DFT results

We ran r²SCAN on P on Ge's site next to a vacancy of Si in zinc-blende SiGe (F-43m) (an ordered alloy, charge +1, C3v symmetry) and found that its ⟨d(P–Si)⟩ (defect P, 3 neighbors, 64-site cell, 1 k-point) is 2.307 Å and its net integrated spin magnetization is 0 Bohr magnetons. We ran HSE06 ΔSCF on r2SCAN geometries on an O atom (neighbours Ga at 1.87 Å (which has 4 O), Ga at 1.89 Å (4 O), Ga at 1.93 Å (4 O); 1.67 Å from the defect) at an O vacancy (charge +2; the missing O was bonded to 1 In and 2 Ga; nearest metals Ga at 2.0 Å, Ga at 2.1 Å, In at 2.2 Å, Ga at 3.3 Å and Ga at 3.5 Å) in amorphous In-Ga mixed oxide with a molar In-to-Ga ratio of 1:2 (remark: not checked against measurements; a learned potential made the glass; without the cell's charged background, about 0.2 eV higher per unit of positive charge) and found that its O 1s core-level shift (CLS) from the mean O binding energy in the pristine film is 1.14 eV. When an H atom (of a hydroxyl; nearest O at 0.971 and 2.10 Å; its O has Zn at 2.03 Å (which has 5 O), Zn at 2.05 Å (4 O), Zn at 2.18 Å (6 O)) at interstitial H (charge -1; as a hydroxyl; nearest metals Zn at 2.4 Å, Zn at 2.5 Å, Zn at 2.5 Å, Zn at 2.6 Å and In at 3.0 Å) in amorphous In-Zn mixed oxide with a molar In-to-Zn ratio of 2:1 is calculated with LAK on r2SCAN geometries (remark: such values missed their lab check, which had only other elements; a learned potential made the glass; it may ionize in a larger cell; metals trap two of the electrons, and in HSE06 such forms are almost never as stable as charge +1), the electric quadrupole coupling constant C_Q of the ²H nucleus is 0.278 MHz and the η (EFG) is 0.06. When an O atom (bonded to 1 Ga and 3 Zn; 3.29 Å from the defect) at interstitial H (charge +1; as a hydroxyl; nearest metals Zn at 2.3 Å, Ga at 2.6 Å, Ga at 2.7 Å, In at 2.9 Å and Zn at 2.9 Å) in amorphous In-Ga-Zn oxide (In:Ga:Zn = 1:1:4) is calculated with r²SCAN (remark: such values missed their lab check; a learned potential made the glass), the ¹⁷O QCC (C_Q) is -3.16 MHz and the η (EFG) is 0.87. When an In atom (neighbours O at 2.10, 2.11 and 2.19 Å; H at 1.87 and 1.91 Å; nearest metal In at 3.16 Å; 1.87 Å from the defect) at an O vacancy holding two H (charge 0; as two H on metals; the missing O was bonded to 4 In; nearest metals In at 2.1 Å, In at 2.2 Å, In at 2.4 Å, In at 2.9 Å and In at 3.9 Å) in amorphous In2O3 is calculated with HSE06 ΔSCF on r2SCAN geometries (remark: not checked against measurements; a learned potential made the glass), the In 3d core-level shift (CLS) from the mean In binding energy in the pristine film is 0.26 eV. We ran r2SCAN+rVV10 on rescaled rev-vdW-DF2 geometries on outward N diffusion at stepped Rh(211) (N coverage 5.6 nm⁻² (4 per cell), least strongly bound atom, lowest-energy site at depth 2.15–4.3 Å → lowest-energy subsurface site at depth ≤ 2.15 Å, others stay on the surface) (remark: not checked against measurements; the slab may have a lower magnetic state; not the effective barrier, as the route passes a lower minimum that would trap the atom) and found that its saddle-point energy relative to the initial site, ZPE not included is 1.11 eV. We ran ωB97M-V/SMD//B3LYP-D4 on the aqueous cleavage of the Si-O bond of Si(OH)3-OSi(CH3)3 (a cluster model of a silylated oxide or low-k film) by HF with H3O⁺ (1 M pre-complexed etchant, +3 explicit H2O, associative route) (remark: this method missed its lab check) and found that its ΔE_elec of the adduct intermediate Int3 vs. separated reactants is -55.1 kJ mol⁻¹, its TS4 electronic energy relative to infinitely separated reactants (Si-O bond scission) is -42.1 kJ mol⁻¹ and its electronic energy of the exit-channel complex relative to the separated-reactant asymptote is -62.2 kJ mol⁻¹. When a complex of a missing Si atom and a S-on-O substitution in α-quartz SiO2 (charge +1, spin 1/2, about C1 symmetry, nucleus: Si with 4 O at 1.58 to 1.82 Å, part of the defect, 5.61 Å from the atom with the most spin) is calculated with PBEsol on HSE06 geometries (remark: this charge is never the stable one; the isotropic part lacks core polarization), the ²⁹Si a_iso is -0.01 MHz and the axial component b of the ²⁹Si hyperfine tensor (A∥ = a + 2b) is -0.10 MHz. We ran GGA-PBEsol on isolated Sn(ads) at step B (triangular microfacet) of Pd(111) (remark: the same calculation in r2SCAN+rVV10 missed its lab check on barriers; the program warned about an electronic state) and found that its hopping activation energy on the upper side of the step, on the terrace is 0.132 eV, its activation energy for adatom hopping along the foot of the step is 0.463 eV, its step-descent barrier by hopping, from the upper step edge is 0.677 eV, its Ehrlich–Schwoebel barrier for hopping (step-descent saddle energy minus terrace saddle energy) is 0.620 eV, its activation energy for step descent via the exchange mechanism, starting at the upper edge is 0.234 eV and its saddle-point energy for step descent by exchange relative to the terrace-diffusion saddle point is 0.177 eV. When Al on Si's site next to Al on Si's site in ZrSiO4 (I41/amd) (charge -1, spin 1/2, about Cs symmetry, nucleus: Zr with 8 O at 2.08 to 2.32 Å, 2.22 Å from the atom with the most spin) is calculated with HSE (remark: this charge is never the stable one), the ⁹¹Zr nuclear quadrupole coupling constant (NQCC) is 12.4 MHz, the quadrupole asymmetry parameter is 0.82, the integrated spin magnetization in the atom's Voronoi volume is -0.012 electrons, the s contribution to the site's PAW-sphere spin magnetisation is -0.002 electrons, the p-orbital spin population in the atom's PAW sphere is -0.001 electrons and the d-orbital spin population in the atom's PAW sphere is -0.009 electrons. When a complex of a N-on-O substitution and a La-on-Hf substitution in HfO2 (Pca21, #29) (energetically preferred configuration in each charge state) is calculated with r²SCAN (remark: the supercell may bias an open shell's anisotropy; not checked against measurements), the lowest eigenvalue of the elastic dipole tensor in charge state +1, with the Fermi level at the VBM (positive for lattice expansion) is 17.0 eV, the second-largest principal value of the elastic dipole tensor Pij at q = +1 with the Fermi level at the valence band edge (positive sign for expansion) is 22.3 eV and the highest elastic dipole principal value for the defect with charge +1, Fermi level at the top of the valence band (expansion positive) is 25.8 eV. We ran r2SCAN+rVV10 on rescaled r2SCAN geometries on one Ar atom captured by the C monovacancy in TiC (Fm-3m, #225) (Ar coordinated by 6 Ti and 12 C) (remark: not checked against measurements; the lowest interstitial has a host atom off its site, which may take a high barrier to reach) and found that its Eb of interstitial Ar to the vacancy (no ZPE, Eb > 0 for attraction) is 4.16 eV and its vacancy trap binding energy for the argon interstitial (attraction positive, r2SCAN ZPVE included) is 4.16 eV.